Computed values

At the DFT (r2SCAN) level, orthorhombic palladium monosilicide shows a density of states within about 0.4 eV of the Fermi level of 0.241 states/eV per atom.

According to DFT (r2SCAN), Ta substituting for W in a sheet of WMoS3Te (25% Ta) (remark: doubtful: the moment doesn't fit the electron count, so bands are partly filled on this k-mesh) has a computed widest gap near the Fermi level of 1.190 eV and a computed gap between filled and empty levels of 0.000 eV.